AlN (P6₃mc), ordered alloy with O substituting for 1 of 8 N atoms, wurtzite structure, neutral Al₈N₇O cell (P1 symmetry), tensile loading along [0001] with all other stress components relaxed to zero / r2SCAN (remark: not checked against measurements; the cell distorts with no load, and only one orientation of that was followed; a metastable form, as the cell has a lower one with no load; earlier instabilities weren't tested) / change in ideal tensile strength relative to the pure host: -14.9 %